Simulation summary

Calculations on Al₄Si₂SeS (Aem2) with PBEsol yield a formation energy of -0.27 eV/atom.

Calculations on Ca₄SbS₂Cl (I4/mmm) (in the unit cell of Ca₄AsS₂Cl) with TPSSh yield a theoretical band gap of 1.62 eV.

With MACE-MPA-0 (machine-learned potential), we obtain for B2 rhodium aluminide (Pm3̄m) (-0.75% equibiaxial strain in (001)) a volume of 13.4 Å³/atom.

With r2SCAN+rVV10, we obtain for HfSnPt2S8 (P2/m) (+2% biaxial strain in the (001) plane) a density of states within about 0.4 eV of the Fermi level of 0.184 states/eV per atom, an energy relative to the unstrained cell of 9.723 meV/atom and a mean in-plane stress, positive in tension of 3.572 GPa.